DFT results

Crystal & Space group & Case & Theory & Remark & Result \\
\hline
Tl2CO3 & C2/m & (001) surface, 19.2 Å film & GGA-PBEsol & - & CBM depth below vacuum 2.86 eV \\
Fr2NbBr6 & Fm-3m & (110) surface, 7.6 Å film & GGA-PBEsol & - & work function 4.23 eV \\
Ti-Pd-Ag compound Ti$_2$Pd$_2$Ag & P4/mbm, #127 & - & r²SCAN & - & theoretical band gap E$_g$ 0.00 eV \\
Zn$_3$Cd$_2$S$_2$Se$_3$ & Imm2, #44 & In incorporated on the Zn sublattice (next to 2 S and 2 Se), 1 in 9 & GGA-PBEsol & doubtful: the moment doesn't fit the electron count, so bands are partly filled on this k-mesh & theoretical largest gap near E$_F$ 0.699 eV; theoretical electronic gap between occupied and empty levels 0.000 eV \\